{"compound": "formation of CH2* and OH* from CH2OH* on (021)-oriented C49-TiSi2 with silicon termination (axis convention a < c < b)", "method": "optB88-vdW//rev-vdW-DF2", "remark": "the same calculation in rev-vdW-DF2 missed its lab check; the surface itself rearranges", "forward barrier Ea,fwd, referenced to the adsorbed reactant [eV]": 0.84}
{"compound": "bare Mo(110) surface", "system": "bis(acetylacetonato)dioxomolybdenum adsorbed on a full inhibitor layer of acetic acid (bound by AcOH → C2H3O* + O* + ½ H2; 3.9 per nm²), 1.54 nm² cell", "method": "transition-state theory on optB88-vdW//r2SCAN+rVV10", "remark": "not checked against measurements; with estimated vibrations", "Arrhenius activation energy of molecular desorption at 250 °C [eV]": 2.85, "log10 of the first-order rate constant for molecular desorption in s⁻¹ at 150 °C": -11.8, "log10 of the first-order rate constant for molecular desorption in s⁻¹ at 250 °C": -5.3, "log10 of the first-order rate constant for molecular desorption in s⁻¹ at 350 °C": -0.9}
{"compound": "Si0.5Ge0.5(100)(2×1) with one F per dimer atom", "system": "etch step F2(g) → 2 F (together on a further Si), with the surface's Ge-Si and Si-F parted (the first reaction of F2 near the Ge-Si back bond of (*Si)GeF3; once the site has reacted with 2 F2), at a site where one Si atom starts bonded to Si at 2.35, Si at 2.37, Si at 2.37, Ge at 2.38 Å, 1.22 nm² cell", "method": "r2SCAN+rVV10", "remark": "not checked against measurements; one random arrangement of the alloy", "E_ads before reaction (negative = bound) [eV]": -0.18, "reaction energy relative to the separated reactants [eV]": -6.96}
{"compound": "the reaction MoO(NH2)Cl3* → MoOCl3* + NH2* on Mo/N-terminated β-Mo2N(001)", "method": "rev-vdW-DF2", "remark": "this method missed its lab check", "forward barrier Ea,fwd, referenced to the adsorbed reactant [eV]": 0.87}
{"compound": "aluminum acetylacetonate species Al(acac)(CH3)2 on Ru(10-11)", "system": "acac: acetylacetonate", "method": "r2SCAN+rVV10//rev-vdW-DF2", "remark": "the same calculation in rev-vdW-DF2 missed its lab check", "ΔE_ads (negative for stable adsorption) [eV]": -3.60, "E_f (vs. Al(s), CH4(g), H2O(g), H2(g)) [eV]": 1.77}
{"compound": "beta-gallia", "system": "platinum on the gallium site (PtGa), on the Ga site with 6 O neighbours at a mean 2.00 Å, net spin 1 μB at charge 0 and 0 μB at charge -1", "method": "HSE06", "mass-weighted atomic displacement between the relaxed 0 and -1 charge states [amu^½ Å]": 3.00, "largest atom displacement on changing charge state, 0/-1 [angstrom]": 0.46}
{"compound": "initially bare Al(111), after adsorbing 7.3 Br per nm²", "system": "removal of one surface atom as AlBr(g), 0.83 nm² cell", "method": "rev-vdW-DF2//r2SCAN+rVV10", "remark": "not checked against measurements; a rebuilt layer, which a real surface needn't reach; an upper bound", "energy required for removal at the least strongly held site found, any ligands being taken from the surface [eV]": 2.00}
{"compound": "elemental silicon-I", "system": "copper interstitial defect (Cu_i), charge +1, no free-carrier scattering, 1e20 defects/cm³", "method": "r2SCAN + T-matrix and Boltzmann transport", "remark": "this method missed its lab check on dopants that give free carriers; rough, as an atom is too loosely held to be harmonic", "mean phonon-defect scattering rate τ⁻¹ at a frequency of 1 THz [ns⁻¹]": 0.33, "mean phonon-defect scattering rate τ⁻¹ at a frequency of 1.5 THz [ns⁻¹]": 7.9, "mean phonon-defect scattering rate τ⁻¹ at a frequency of 2 THz [ns⁻¹]": 510, "mean phonon-defect scattering rate τ⁻¹ at a frequency of 3 THz [ns⁻¹]": 18, "mean phonon-defect scattering rate τ⁻¹ at a frequency of 4 THz [ns⁻¹]": 56, "mean phonon-defect scattering rate τ⁻¹ at a frequency of 6 THz [ns⁻¹]": 73}
{"compound": "amorphous Si3N4 surface with 4.3 NH2 nm⁻² and 4.3 NH nm⁻²", "system": "reaction Mo(cht)(CO)3 → Mo(cht)(CO)2* + CO (Mo(cht)(CO)3 = tricarbonyl(cycloheptatriene)molybdenum) at a full inhibitor layer of butanal (bound by butanal → C4H8O*; 0.9 per nm²), 1.16 nm² cell, gas at 10 Pa", "method": "transition-state theory on r2SCAN+rVV10", "remark": "not checked against measurements; an unconfirmed saddle; its edge-sharing tetrahedra may be unusually reactive; one patch of a glass that a learned potential made; the slab has a lower form; with estimated vibrations", "Ea(from adsorbed state, 250 °C) in the Arrhenius rate law [eV]": 1.38, "log10 of the prefactor of the reaction from the adsorbed state in s⁻¹ at 250 °C": 12.5, "log10 of the rate constant from the adsorbed state in s⁻¹ at 250 °C": -0.7, "log10 of the backward rate constant (s⁻¹) at 250 °C": 6.3, "log10 of the probability of reaction per gas-surface collision at 250 °C": -10.9}
{"compound": "bare W(110)", "system": "reaction Mo(cht)(CO)3 → C10H7MoO3* + H* (by C-H scission; Mo(cht)(CO)3 = tricarbonyl(cycloheptatriene)molybdenum) at a full inhibitor layer of acetylacetone (enol) (bound by Hacac → C5H7O2* + ½ H2; 2.7 per nm²), 1.48 nm² cell", "method": "r2SCAN+rVV10", "reacting C-H distance at the transition state [angstrom]": 1.92, "reacting H-W distance at the transition state [angstrom]": 1.90, "reacting C-W distance at the transition state [angstrom]": 3.03}
{"compound": "CCCCC* decomposition to CCC* + C2* on an Si-terminated PtSi(011) slab with axes labelled so that b < a < c", "method": "rev-vdW-DF2", "remark": "this method missed its lab check; a much lower path may exist", "forward barrier Ea,fwd, referenced to the adsorbed reactant [eV]": 2.61}
{"compound": "In2O3 (amorphous)", "system": "O atom (bonded to 4 In at 2.07 to 2.28 Å), defect-free, quenched sample 4", "method": "r2SCAN with semicore states", "remark": "such values missed their lab check; a learned potential made the glass", "¹⁷O quadrupolar coupling constant C_Q [MHz]": 3.40}
{"compound": "the aqueous equilibrium [Cu(C2H4NO2)(H2O)] + C2H4NO2⁻ ⇌ [Cu(C2H4NO2)2]⁻ + H2O", "system": "ligand, in any protonation state: glycinate", "method": "PBE0-D3(BJ)/SMD//B3LYP-D4 with no outer waters", "remark": "the same calculation in ωB97M-V/SMD missed its lab check; the method's mean absolute error on like measurements is 8.8 log units", "log K for binding at 25 °C": 7.0}
{"compound": "dissociation of adsorbed CH2NH2 into CH2NH* and H* on Si-terminated Mo3Si(110)", "method": "optB88-vdW//rev-vdW-DF2", "remark": "the same calculation in rev-vdW-DF2 missed its lab check", "forward barrier Ea,fwd, referenced to the adsorbed reactant [eV]": 1.34}
{"compound": "the gas-phase dissociative electron attachment e⁻ + WO(NMe2) → WO⁻ + NMe2", "method": "CCSD(T)//ωB97X-D3(BJ)", "remark": "not checked against measurements", "thermodynamic threshold energy at 0 K [eV]": 2.51}
{"compound": "hexagonal AlN (aluminium nitride)", "space_group": "P63mc", "system": "substitutional In on the Al site at a pure-screw threading dislocation (b = c), Burgers vector [0001], line along [0001], lowest core structure found, one defect per 10.0 Å of line", "method": "HSE06 on r2SCAN geometries", "remark": "the same calculation in r2SCAN missed its lab check in Si", "defect–dislocation interaction energy at defect charge q = 0, with attraction counted as positive [eV]": 2.08}
{"compound": "parallel-stacked heterobilayer of PtSe2 on HfS2 switched from AbC AbC to AbC BcA by interlayer sliding", "system": "sites lettered from the bottom, anions in capitals, strained to a common lattice", "method": "rev-vdW-DF2", "remark": "not checked against measurements; sensitive to the choice of valence shells", "interlayer binding energy (in AbC AbC stacking) [meV/Å²]": 19.14, "sliding barrier (out of AbC AbC stacking) [meV per unit cell]": 25.73, "sliding barrier per area (out of AbC AbC stacking) [meV/Å²]": 2.214, "sliding barrier (out of AbC BcA stacking) [meV per unit cell]": 8.04, "peak interlayer shear stress (out of AbC AbC stacking) [MPa]": 473}
{"compound": "amorphous InGaZnO_x (In/Ga/Zn molar ratio 10/1/1)", "system": "O atom (neighbours Ga at 1.87 Å (which has 4 O), In at 2.11 Å (5 O), In at 2.22 Å (5 O)), defect-free, quenched sample 1, 1 eV broadening, energy scale calibrated to ZnO's measured peak", "method": "r2SCAN with a full core hole", "remark": "not checked against measurements; a learned potential made the glass", "O K-edge absorption cross section at the 1st of 2 peaks [Mb]": 1.05, "cross section at the 2nd of 2 maxima in the O K-edge NEXAFS [Mb]": 0.49}
{"compound": "alpha-aluminium oxide", "space_group": "R-3c", "system": "silicon–vacancy complex (SiAl–VAl), charge +1, spin 3/2, about C3 symmetry, nucleus: Al with 6 O at 1.84 to 1.99 Å, 1.87 Å from the atom with the most spin, mean of 3 alike", "method": "HSE06", "remark": "the ground state is unsure; the isotropic part lacks core polarization", "²⁷Al Fermi contact coupling A_iso [MHz]": -6.52, "²⁷Al anisotropic hyperfine constant b (A∥ = a + 2b) [MHz]": 0.42}
{"compound": "amorphous InGaZnO_x (In/Ga/Zn molar ratio 1/4/1)", "system": "In atom (bonded to 5 O; 2.97 Å from the defect) at interstitial H (charge +1; as a hydroxyl; nearest metals Ga at 2.5 Å, Zn at 2.5 Å, In at 3.0 Å, Ga at 3.4 Å and In at 3.4 Å)", "method": "r2SCAN", "remark": "such values missed their lab check, which had only other elements; a learned potential made the glass", "C_Q(¹¹⁵In) [MHz]": 223, "η (EFG)": 0.59}
{"compound": "the gas-phase reaction InMe3(py) → InMe3 + pyridine", "system": "py: pyridine", "method": "a collision-limit estimate on r2SCAN-D4//PBE0-D3(BJ)", "remark": "not checked against measurements", "log10(k∞,max/s⁻¹) at 200 °C": 10.0, "log10(k∞,max/s⁻¹) at 300 °C": 11.3, "log10(k∞,max/s⁻¹) at 400 °C": 12.3}
{"compound": "cubic In3AlAs4", "space_group": "P-43m", "system": "chromium on the aluminum site (CrAl), an ordered alloy", "method": "HSE06", "remark": "this method missed its lab check on levels", "zero-phonon line for hole capture in charge state -1 [eV]": 0.66, "reorganisation energy λ for hole capture by a centre of charge -1 [eV]": 0.15, "average vibrational quantum for hole capture by a center of charge -1 [meV]": 19, "lower bound on the HR factor for hole capture at charge -1": 7.7, "classical nonradiative hole-trapping barrier (defect charge -1 before capture) [eV]": 0.44, "free-to-bound emission peak (radiative hole capture, initial q = -1) [eV]": 0.51}
{"compound": "monoclinic CaCu", "space_group": "P21/m", "system": "r2SCAN structure, axes b < a < c", "method": "PBEsol + Boltzmann transport with a constant relaxation time", "remark": "the same calculation in r2SCAN missed its lab check on Hall coefficients for a constant mean free path; so anisotropic that a polycrystal's value can lie far from the mean", "orientation-averaged normal Hall coefficient at 295 K (low field, negative for n-type conduction) [×10⁻¹⁰ m³/C]": -2.23}
{"compound": "InGaZnO4 (amorphous, low density, 5.53 g/cm³)", "system": "96 O atoms, defect-free, quenched sample 8", "method": "r2SCAN", "remark": "not checked against measurements; a learned potential made the glass", "average initial-state O 1s binding energy shift of the 8 atoms bonded to 2 In and 1 Zn, relative to the average over all O atoms [eV]": -0.34, "average initial-state O 1s binding energy shift of the 3 atoms bonded to 2 In and 2 Zn, relative to the average over all O atoms [eV]": -0.22, "site-averaged O 1s binding energy shift ΔEB neglecting final-state effects for the 3 atoms with a first coordination shell of 3 In, relative to the overall O average [eV]": -0.43, "average initial-state O 1s binding energy shift of the 3 atoms bonded to 3 In and 1 Ga, relative to the average over all O atoms [eV]": 0.23, "average initial-state O 1s binding energy shift of the 8 atoms bonded to 3 In and 1 Zn, relative to the average over all O atoms [eV]": -0.15, "site-averaged O 1s binding energy shift ΔEB neglecting final-state effects for the 3 atoms with a first coordination shell of 4 In, relative to the overall O average [eV]": -0.03}